With r2SCAN on r2SCAN+rVV10 geometries, we obtain for a surface Rh atom (bonded to 9 Rh, and to Cl of the adsorbate; 0.1 Å above the adsorbate-free surface's top heavy atom) beside intact adsorbed HCl on bare Rh(111) surface (coverage 1.01 per nm²) (remark: at best metastable, as a reacted form is lower) a Bader charge of Rh (ground state) of 0.03 e and a Bader charge of Rh (with the core hole, counting its charge) of -0.08 e.